We ran r²SCAN on Cs3Hg2CdF9 (P-3m1) and found that its dE_g/dP is 10.4 meV/GPa, its calculated band-gap deformation potential dE_g/d ln V is -0.64 eV, its calculated logarithmic volume derivative of the minimum direct bandgap is -1.13 eV and its bulk modulus of elasticity is 61.9 GPa. We ran r²SCAN on Ba3CaSn2 (Ibam, orthorhombic) and found that its dE_g/dP is -141 meV/GPa, its calculated band-gap deformation potential dE_g/d ln V is 2.53 eV, its calculated logarithmic volume derivative of the minimum direct bandgap is 2.53 eV and its bulk modulus of elasticity is 18.0 GPa. When RbK5As2 (P3m1, trigonal) is calculated with r²SCAN+rVV10, the dE_g/dP is 85.9 meV/GPa, the calculated band-gap deformation potential dE_g/d ln V is -1.30 eV, the calculated logarithmic volume derivative of the minimum direct bandgap is -1.91 eV and the bulk modulus of elasticity is 15.2 GPa. We ran r²SCAN+rVV10 on C32H32ClN4O4Ru2 (I-4, tetragonal) and found that its dE_g/dP is -6.6 meV/GPa, its calculated band-gap deformation potential dE_g/d ln V is 0.11 eV, its calculated logarithmic volume derivative of the minimum direct bandgap is 0.11 eV and its bulk modulus of elasticity is 16.5 GPa. We ran r²SCAN+rVV10 on alpha-zirconium(II) iodide (P21/m, monoclinic) and found that its dE_g/dP is -38.7 meV/GPa, its calculated band-gap deformation potential dE_g/d ln V is 0.89 eV, its calculated logarithmic volume derivative of the minimum direct bandgap is 0.94 eV and its bulk modulus of elasticity is 23.1 GPa. We ran r²SCAN+rVV10 on K5AuAs2 (P63/mmc) and found that its dE_g/dP is 117 meV/GPa, its calculated band-gap deformation potential dE_g/d ln V is -2.39 eV, its calculated logarithmic volume derivative of the minimum direct bandgap is -2.78 eV and its bulk modulus of elasticity is 20.4 GPa. When SrFe3(PO4)3 (Imma, orthorhombic) is calculated with r²SCAN+U, the dE_g/dP is -0.7 meV/GPa, the calculated band-gap deformation potential dE_g/d ln V is 0.08 eV, the calculated logarithmic volume derivative of the minimum direct bandgap is 0.06 eV, the logarithmic volume derivative of the magnetic moment is 0.06 and the bulk modulus of elasticity is 116 GPa. We ran r²SCAN+rVV10 on Na2(NH3)2B12H12 (P-3m1, trigonal) and found that its dE_g/dP is 106 meV/GPa, its calculated band-gap deformation potential dE_g/d ln V is -1.79 eV, its calculated logarithmic volume derivative of the minimum direct bandgap is -2.22 eV and its bulk modulus of elasticity is 16.8 GPa. We ran r²SCAN on Na3Sr(CO3)(PO4) (P21, monoclinic) and found that its dE_g/dP is 91.2 meV/GPa, its calculated band-gap deformation potential dE_g/d ln V is -5.11 eV, its calculated logarithmic volume derivative of the minimum direct bandgap is -5.09 eV and its bulk modulus of elasticity is 56.0 GPa. We ran r²SCAN on SrAgF6 (P-1, triclinic) and found that its dE_g/dP is -16.9 meV/GPa, its calculated band-gap deformation potential dE_g/d ln V is 0.78 eV, its calculated logarithmic volume derivative of the minimum direct bandgap is 0.59 eV, its logarithmic volume derivative of the magnetic moment is -0.17 and its bulk modulus of elasticity is 46.0 GPa. When C10H12N4O (P2/c, monoclinic) is calculated with r²SCAN+rVV10, the dE_g/dP is -153 meV/GPa, the calculated band-gap deformation potential dE_g/d ln V is 1.93 eV, the calculated logarithmic volume derivative of the minimum direct bandgap is 1.74 eV and the bulk modulus of elasticity is 12.6 GPa. We ran r²SCAN+rVV10 on ZnC4N2S4O8F12 (zinc triflimide) (P21/c, monoclinic) and found that its dE_g/dP is 65.1 meV/GPa, its calculated band-gap deformation potential dE_g/d ln V is -1.00 eV, its calculated logarithmic volume derivative of the minimum direct bandgap is -1.09 eV and its bulk modulus of elasticity is 15.4 GPa. We ran r²SCAN+U on In2CrSbO8 (Cmmm, orthorhombic) and found that its dE_g/dP is 16.0 meV/GPa, its calculated band-gap deformation potential dE_g/d ln V is -3.07 eV, its calculated logarithmic volume derivative of the minimum direct bandgap is -3.77 eV, its logarithmic volume derivative of the magnetic moment is 1.63 and its bulk modulus of elasticity is 192 GPa. When MgMn2F6 (P42/mnm, tetragonal) is calculated with r²SCAN+U, the dE_g/dP is -12.4 meV/GPa, the calculated band-gap deformation potential dE_g/d ln V is 1.21 eV, the calculated logarithmic volume derivative of the minimum direct bandgap is -0.59 eV, the logarithmic volume derivative of the magnetic moment is 0.04 and the bulk modulus of elasticity is 97.5 GPa. We ran r²SCAN on LaPdF7 (P21/c, monoclinic) and found that its dE_g/dP is 30.2 meV/GPa, its calculated band-gap deformation potential dE_g/d ln V is -1.17 eV, its calculated logarithmic volume derivative of the minimum direct bandgap is -1.15 eV and its bulk modulus of elasticity is 38.7 GPa. When C16H12CdN10S2 (P-1, triclinic) is calculated with r²SCAN+rVV10, the dE_g/dP is -82.7 meV/GPa, the calculated band-gap deformation potential dE_g/d ln V is 1.14 eV, the calculated logarithmic volume derivative of the minimum direct bandgap is 0.89 eV and the bulk modulus of elasticity is 13.8 GPa. When Ho3CuSnS7 (P63, hexagonal) is calculated with r²SCAN (remark: 4f levels left out), the dE_g/dP is 26.3 meV/GPa, the calculated band-gap deformation potential dE_g/d ln V is -1.74 eV, the calculated logarithmic volume derivative of the minimum direct bandgap is -1.74 eV and the bulk modulus of elasticity is 66.1 GPa. When CaGeSe2 (Pmn21, orthorhombic) is calculated with r²SCAN+rVV10, the dE_g/dP is -51.6 meV/GPa, the calculated band-gap deformation potential dE_g/d ln V is 2.53 eV, the calculated logarithmic volume derivative of the minimum direct bandgap is 2.51 eV and the bulk modulus of elasticity is 48.9 GPa. When C4H5CoN9 (P21/c) is calculated with r²SCAN+rVV10, the dE_g/dP is -39.6 meV/GPa, the calculated band-gap deformation potential dE_g/d ln V is 0.97 eV, the calculated logarithmic volume derivative of the minimum direct bandgap is 0.94 eV, the logarithmic volume derivative of the magnetic moment is -0.05 and the bulk modulus of elasticity is 24.5 GPa. We ran r²SCAN on Ba3Tm2O5Cl2 (I4/mmm, tetragonal) (remark: 4f levels left out) and found that its dE_g/dP is -20.7 meV/GPa, its calculated band-gap deformation potential dE_g/d ln V is 1.46 eV, its calculated logarithmic volume derivative of the minimum direct bandgap is 1.42 eV and its bulk modulus of elasticity is 70.4 GPa. When SrCaSb (I4/mmm, tetragonal) is calculated with r²SCAN+rVV10, the dE_g/dP is -71.9 meV/GPa, the calculated band-gap deformation potential dE_g/d ln V is 2.61 eV, the calculated logarithmic volume derivative of the minimum direct bandgap is 1.74 eV and the bulk modulus of elasticity is 36.3 GPa. When Y2BiFeO7 (Imma, orthorhombic) is calculated with r²SCAN+U, the dE_g/dP is 13.3 meV/GPa, the calculated band-gap deformation potential dE_g/d ln V is -2.27 eV, the calculated logarithmic volume derivative of the minimum direct bandgap is -2.75 eV, the logarithmic volume derivative of the magnetic moment is 0.02 and the bulk modulus of elasticity is 171 GPa. When Cu3TaTeS3 (R3m, rhombohedral) is calculated with r²SCAN, the dE_g/dP is -20.3 meV/GPa, the calculated band-gap deformation potential dE_g/d ln V is 0.85 eV, the calculated logarithmic volume derivative of the minimum direct bandgap is 0.85 eV and the bulk modulus of elasticity is 41.9 GPa. When CaAl2SiO6 (C2/c, monoclinic) is calculated with r²SCAN, the dE_g/dP is 58.8 meV/GPa, the calculated band-gap deformation potential dE_g/d ln V is -3.25 eV, the calculated logarithmic volume derivative of the minimum direct bandgap is -3.92 eV and the bulk modulus of elasticity is 55.4 GPa. When MnScInSe3 (Cmcm, orthorhombic) is calculated with r²SCAN+rVV10, the dE_g/dP is -186 meV/GPa, the calculated band-gap deformation potential dE_g/d ln V is 5.46 eV, the logarithmic volume derivative of the magnetic moment is 0.03 and the bulk modulus of elasticity is 29.3 GPa. We ran r²SCAN on La3NbO7 (Cmcm, orthorhombic) and found that its dE_g/dP is -10.2 meV/GPa, its calculated band-gap deformation potential dE_g/d ln V is 1.27 eV, its calculated logarithmic volume derivative of the minimum direct bandgap is 1.55 eV and its bulk modulus of elasticity is 124 GPa. When Sn3TeS8 (R-3m, rhombohedral) is calculated with r²SCAN+rVV10, the dE_g/dP is -113 meV/GPa, the calculated band-gap deformation potential dE_g/d ln V is 2.86 eV and the bulk modulus of elasticity is 25.3 GPa. When SrCu2SnSe4 (copper strontium tin selenide) (I222, orthorhombic) is calculated with r²SCAN+rVV10, the dE_g/dP is -94.4 meV/GPa, the calculated band-gap deformation potential dE_g/d ln V is 3.15 eV, the calculated logarithmic volume derivative of the minimum direct bandgap is 3.15 eV and the bulk modulus of elasticity is 33.3 GPa. When MnSnO4 (Cmmm, orthorhombic) is calculated with r²SCAN+U, the dE_g/dP is 35.8 meV/GPa, the calculated band-gap deformation potential dE_g/d ln V is -7.82 eV, the calculated logarithmic volume derivative of the minimum direct bandgap is -7.53 eV, the logarithmic volume derivative of the magnetic moment is 0.56 and the bulk modulus of elasticity is 218 GPa. When LaScSe3 (Pnma, orthorhombic) is calculated with r²SCAN+rVV10, the dE_g/dP is -2.9 meV/GPa, the calculated band-gap deformation potential dE_g/d ln V is 0.21 eV, the calculated logarithmic volume derivative of the minimum direct bandgap is 0.21 eV and the bulk modulus of elasticity is 70.0 GPa. We ran r²SCAN on NaBaP3O9·3H2O (P-1, triclinic) and found that its dE_g/dP is 95.2 meV/GPa, its calculated band-gap deformation potential dE_g/d ln V is -2.73 eV, its calculated logarithmic volume derivative of the minimum direct bandgap is -2.62 eV and its bulk modulus of elasticity is 28.6 GPa. We ran r²SCAN+rVV10 on CoC4N2H4Cl2 (Cmmm, orthorhombic) and found that its dE_g/dP is -41.2 meV/GPa, its calculated band-gap deformation potential dE_g/d ln V is 1.05 eV, its calculated logarithmic volume derivative of the minimum direct bandgap is 1.05 eV, its logarithmic volume derivative of the magnetic moment is -0.03 and its bulk modulus of elasticity is 25.6 GPa.